Calculated properties

## gas-phase dissociative electron attachment e⁻ + RhMeF → RhMe + F⁻
PBE0-D3(BJ)//ωB97X-D3(BJ) results
remark: not checked against measurements; a ground state's spin is unsure
thermochemical threshold at 0 K: 0.50 eV

## Cu–Pt pair (neutral atoms, isolated), vs. E$_{cm}$, classical scattering on the repulsive part of V(r), lowest state found
scalar-relativistic CCSD(T) results
remark: not checked against measurements; less sure, as one determinant describes the pair poorly
elastic momentum-transfer cross section Q$_{m}$ at 100 eV: 4.38 Å²

## first intermediate species in the splitting of the Si–N linkage of Si(CH$_{3}$)(NH$_{2}$)$_{2}$–NHSiH$_{3}$ (a molecular cluster model of SiCN) by H$_{3}$PO$_{4}$ attack in water, 3 further explicit waters, etchant at 1 mol/L, associative path; at this point: adduct
ωB97M-V/SMD//B3LYP-D4 results
Si-N Wiberg bond order (bond to the leaving group): 0.78
IAO charge on the central Si atom: 1.65 e
IAO charge q(N) of the leaving atom: -1.17 e
Si-O Wiberg bond order (new bond): 0.46

## a-InGaZnO (In:Ga:Zn = 1:1:2), O atom (bonded to 1 In, 1 Ga and 2 Zn; 2.65 Å from the defect) at an O vacancy holding one H (charge -1; as H on metal; the missing O was bonded to 1 In, 1 Ga and 2 Zn; nearest metals In at 1.7 Å, In at 2.1 Å, Zn at 2.2 Å, Ga at 2.7 Å and Zn at 3.2 Å)
r²SCAN results
remark: not checked against measurements; a learned potential made the glass; metals trap two of the electrons, and in HSE06 such forms are almost never as stable as charge +1; includes a lasting rearrangement of the glass; without the cell's charged background, about 0.2 eV higher per unit of positive charge; with the core hole its sign may differ
initial-state ΔBE(O 1s) vs. the O mean in the defect-free film: -0.94 eV
initial-state contribution to the O 1s binding energy shift, referenced to the same atom with no defect present: -0.55 eV

## V2GaC (space group P63/mmc), (0001) top surface, current along [11-20], single crystal with fully diffuse surfaces
r2SCAN + a Boltzmann size-effect model results
remark: not checked against measurements; its bulk resistivity comes from a calculation that missed its lab check
295 K resistivity of a square nanowire, 5 nm × 5 nm cross-section: 33.7 micro-ohm cm
295 K resistivity of a square nanowire, 10 nm × 10 nm cross-section: 25.3 micro-ohm cm
295 K resistivity of a square nanowire, 20 nm × 20 nm cross-section: 21.1 micro-ohm cm

## a-In-Zn-O (cation ratio In:Zn = 1:3), O atom (bonded to 2 In and 2 Zn; 3.88 Å from the defect) at interstitial H (charge +1; as a hydroxyl; nearest metals Zn at 2.3 Å, Zn at 2.4 Å, Zn at 2.5 Å, Zn at 2.6 Å and Zn at 2.7 Å)
LAK on r2SCAN geometries results
remark: such values missed their lab check; a learned potential made the glass; the sign means little, as η is near 1
C_Q(¹⁷O): 2.30 MHz

## cyclo[CCCHCHCHCH]* on Ru(10$\bar{1}$1)
r2SCAN+rVV10//rev-vdW-DF2 results
remark: the same calculation in rev-vdW-DF2 missed its lab check
ΔE$_{form}$ (ref. CH$_{4}$(g) and H$_{2}$(g)): 5.41 eV

## the aqueous cleavage of the Zr-O bond of ZrF3-OZr(OH)3 (a cluster model of ZrO2) by H3PO4, 3 further explicit waters, etchant at 1 mol/L, an alternative to the lowest path found, a path on which the metal first binds the new group
PBE0-D3(BJ)/SMD//B3LYP-D4 results
remark: this method missed its lab check; the metal has fewer neighbors than in many solids, so may react far more easily than its film; the metal may hold too few waters; ωB97M-V's barriers on metals are below measured ones; forms with a further bridge, which can be much lower, were left out
activation free energy at 25 °C (largest rise from the reactants or any earlier minimum): 59.4 kJ mol⁻¹

## gas-phase reaction TiCp(OiPr)3 → TiCpH(OiPr)2 + Me2CO
PBE0-D3(BJ) results
remark: not checked against measurements
enthalpy of activation, ΔH‡, at T = 298 K for one step: 202.0 kJ mol⁻¹
ΔS‡ (298 K, 1 bar), one step: -14 J/(mol K)

## amorphous Si2N2O with 1.7 NH2, 3.4 OH and 3.4 NH per nm², band of the rock of NH2 bonded to Si (mixed with the bend of OH bonded to Si; the lower in wavenumber of 2 such; one mode per cell), 1.2 nm² cell
r2SCAN+rVV10 results
remark: not checked against measurements; one small patch, and a learned potential made the glass
infrared intensity I$_{⊥}$ (per cell, field perpendicular to the surface plane): 15 km/mol

## gas-phase reaction AsMe2(OtBu) → AsMe2 + OtBu
CCSD(T)//PBE0-D3(BJ) results
remark: not checked against measurements
reaction enthalpy for bond cleavage at 298 K: 310.2 kJ mol⁻¹

## Al substituting for Co at the Σ5 (310)[001] symmetric tilt grain boundary in fluorite CoSi2, 1.12 solute atoms per nm²
r²SCAN results
remark: a lower structure may exist
shortest aluminum-cobalt distance: 2.44 angstrom
shortest aluminum-silicon distance: 2.45 angstrom
Bader partial charge on the Al solute: 2.06 e
Δδ$_{n}$ (normal expansion, relative to clean GB): 0.03 angstrom

## Y$_{2}$Si$_{2}$O$_{7}$ (amorphous), reaction Si-O + H2O → Si-OH + H-O of one molecule with one Si-O bond, single site chosen for a low-energy product: bond length 1.7 Å, Si under attack bound to 4 O, departing O bound to 2 Si and 1 Y with angles of 128° and 139° to that bond
r2SCAN on r2SCAN+rVV10 geometries results
remark: barely checked against measurements; a learned potential made the glass; other bonds change too; probably about 0.2 eV too low, to judge by coupled cluster on molecules; the search is unsure in glasses with a metal; the highest of 3 saddles; the H passes by way of another atom
energy of the activated complex relative to the free gas and the bare glass: 1.46 eV

## HfZrO$_{4}$ (hafnium zirconium oxide) (space group Pc), H$_{i}$-Vac$_{Hf}$ pair, ordered alloy, ground-state structure in each charge state
DD-r2SCAN results
remark: not checked against measurements
algebraically smallest eigenvalue of P$_{ij}$, the elastic dipole tensor, in the -1 charge state with E$_{F}$ at the valence-band edge (positive if the crystal expands): -2.1 eV
intermediate principal component of the defect elastic dipole in charge state -1, Fermi energy at the valence-band maximum, positive for a defect that expands the host: 8.1 eV
maximum principal elastic dipole, charge -1, E$_{F}$ − E$_{VBM}$ = 0 (positive for expansion): 14.8 eV

## second transition state of H$_{3}$PO$_{4}$-aided water attack on the silicon nitride model cluster Si(NH$_{2}$)$_{2}$(OH)-NHSiH$_{3}$ in aqueous solution (Si–N cleavage pathway), 3 further explicit waters, etchant at 1 mol/L, associative path; at this point: 2 H transfers
B3LYP-D4/C-PCM results
Si(central)–N(leaving) bond length: 1.749 angstrom
imaginary frequency magnitude: 616 1/cm

## bixbyite In$_{2}$O$_{3}$ (space group Ia$\bar{3}$), Vac$_{In}$-Ti$_{In}$ pair, charge -1, spin 1/2, on the In site with 6 O at a mean 2.18 Å and the In site with 6 O at a mean 2.19 Å, about C1 symmetry, nucleus: In with 6 O at 2.13 to 2.23 Å, 4.7 Å from the atom with the most spin
HSE results
remark: this charge is never the stable one; the sign means little, as η is near 1
quadrupolar coupling constant C$_{Q}$ of ¹¹⁵In: -111 MHz
EFG asymmetry parameter η: 0.90

## surface reaction CH$_{3}$CCHCCH_ads → CH$_{3}$CCH_ads + CHC_ads on NiSi$_{2}$(111), Si termination
optB88-vdW//rev-vdW-DF2 results
remark: not checked against measurements
Δ$_{r}$E for separately adsorbed species: 1.31 eV

## the reaction Mo(CH2CHCH2)Cp(CO)2* → Mo(cyclo[CCHCHCHCH])(CH2CHCH2)(CO)2* + H* on Mo(110) precovered with 4.6 H per nm², 1.75 nm² cell
harmonic transition-state theory on optB88-vdW//rev-vdW-DF2 results
remark: the same calculation in rev-vdW-DF2 missed its lab check on clean surfaces' barriers; the barrier may be far too high, as the path may not begin at the reactant's lowest pose; may be too fast, as any rise to the separated fragments isn't counted
log₁₀ of the reaction probability per gas-surface collision at 300 °C, without blocking by the layer: 0.0

## CCCC* → CCC* + C* on the Si-terminated (011) surface of MnP-type RhSi (b < a < c)
rev-vdW-DF2 results
remark: not checked against measurements
Δ$_{r}$E for separately adsorbed species: 1.20 eV

## OH-terminated MgO(111) with a bridging OH density of 13.1 nm⁻², Cl atom (bonded to Al; accepting 2 H bonds from O) of intact adsorbed AlMe2Cl, adsorption density 1.09 nm⁻²
r2SCAN ΔSCF on r2SCAN+rVV10 geometries results
remark: its lab check passed, but had no case like this
Cl 2p3/2 XPS peak position on a binding-energy scale zeroed at the adsorbate-free surface's vacuum level and calibrated with one measured line: 201.80 eV

## CH$_{3}$CHO(a) → CH$_{2}$CHO(a) + H(a) on the Cu(111) facet
optB88-vdW//rev-vdW-DF2 results
remark: the same calculation in rev-vdW-DF2 missed its lab check
forward activation barrier from the adsorbed reactant: 1.06 eV
transition-state energy relative to the gas-phase reactant: 0.65 eV

## a-In-Zn-O (cation ratio In:Zn = 1:5), 12 O atoms (those within 4 Å of the defect) at an O vacancy holding one H (charge -1; as H on metal; the missing O was bonded to 4 Zn; nearest metals Zn at 1.8 Å, Zn at 1.9 Å, Zn at 2.2 Å, Zn at 2.8 Å and Zn at 3.4 Å)
r²SCAN results
remark: not checked against measurements; a learned potential made the glass; it may ionize in a larger cell; metals trap two of the electrons, and in HSE06 such forms are almost never as stable as charge +1; without the cell's charged background, about 0.2 eV higher per unit of positive charge
mean initial-state O 1s core-level shift (CLS) in binding energy vs. the same atoms without the defect: -0.02 eV

## phosphosilicate glass with one P to eight Si (modelled as Si32P4O74), reaction Si-O + HCl → Si-Cl + H-O of one molecule with one Si-O bond, at the bond with the lowest transition state found
PBE0-D3(BJ) on r2SCAN+rVV10 geometries results
remark: barely checked against measurements; the glass is a bond-switching model; probably about 0.2 eV too low, to judge by coupled cluster on molecules
ΔE‡ relative to the molecule's lowest minimum beside the bond: 1.00 eV

## antipolar orthorhombic (Pbca) HfO2 with Al on 6.25% of the cation sites and compensating vacancies on 1.56% of the O sites, clamped to the polar phase's (111) plane at +3% biaxial strain, in its own lowest orientation, one quasi-random Hf30Al2O63 cell
r2SCAN+rVV10 results
remark: not checked against measurements
energy difference with respect to the film in the monoclinic phase: 46.8 meV per formula unit

## an isolated pair of neutral B and C atoms, lowest electronic state found, spin-unrestricted
scalar-relativistic r2SCAN results
spin-squared expectation value ⟨S²⟩ at 1.2 Å: 3.76

## atomic P adsorbed on Si-terminated hexagonal MoSi2(10-11)
rev-vdW-DF2 results
remark: this method missed its lab check
ΔE$_{form}$ (ref. PH$_{3}$(g) and H$_{2}$(g)): -1.30 eV

## diamond cubic Si (space group Fd-3m), interstitial Ru, charge +1, spin 1/2, about D2d symmetry, nucleus: Si with 4 Si at 2.33 to 2.40 Å and 1 Ru at 2.44 Å, 2.44 Å from the atom with the most spin, mean of 4 alike
HSE results
N↑ − N↓ in the atom's Voronoi cell: 0.057 electrons
s-orbital spin population in the atom's PAW sphere: 0.001 electrons
local p-channel spin population (PAW-sphere projection): 0.025 electrons
integrated d spin density inside the atomic PAW sphere: -0.001 electrons

## gaseous La(OH)⁻, anion of: hydroxolanthanum
ωB97M-V//ωB97X-D3(BJ) results
spin multiplicity of the ground state: 2

## α-Al$_{2}$O$_{3}$ (space group R$\bar{3}$c), Vac$_{O}$, charge -1, spin 1/2, about C1 symmetry, nucleus: O with 4 Al at 1.84 to 1.95 Å, 3.15 Å from the atom with the most spin
r2SCAN on HSE06 geometries results
remark: this charge is never the stable one; in a test radical the isotropic part was over 25% off the all-electron value
isotropic ¹⁷O hyperfine constant A$_{iso}$: -27.9 MHz
anisotropic ¹⁷O hyperfine coupling constant b (A∥ = a + 2b): -2.46 MHz

## L21 Cu$_{2}$HfAl
GGA-PBEsol results
remark: not checked against measurements
areal ballistic conductance for transport normal to the (001) plane: 0.602 ×10¹⁵ S/m²
areal ballistic conductance for transport normal to the (110) plane: 0.640 ×10¹⁵ S/m²
areal ballistic conductance for transport normal to the (111) plane: 0.680 ×10¹⁵ S/m²
orientation-averaged ballistic conductance per unit area: 0.644 ×10¹⁵ S/m²

## RhCl(PF$_{3}$)* → RhCl* + PF$_{3}$* on CN/Rh(111) (CN precoverage = 2.0 nm⁻²), periodic surface cell of 1.01 square nanometres
r2SCAN+rVV10//rev-vdW-DF2 results
remark: the same calculation in rev-vdW-DF2 missed its lab check on clean surfaces' barriers; the barrier may be too high, as the path starts above the reactants' lowest state; the slab's lower magnetic state isn't used
forward activation barrier from the adsorbed reactant: 1.11 eV
reverse E$_{a}$ relative to isolated adsorbed products: 1.47 eV
difference in gas-referenced transition-state energy between the covered and clean surfaces (covered − clean): 0.19 eV

## aqueous conversion of [Co(C3H6NO2)(H2O)4]⁺ (octahedral, quartet, ligand bound by 1 amine N and 1 carboxyl O) to [Co(C3H6NO2)(H2O)3]⁺ (trigonal bipyramidal, quartet, ligand bound by 1 amine N and 1 carboxyl O), balanced by liquid water; ligand, in any protonation state: β-alaninate
PBE0-D3(BJ)/SMD//B3LYP-D4 with no outer waters results
remark: not checked against measurements
standard-state Gibbs free energy change (25 °C): 11.7 kJ mol⁻¹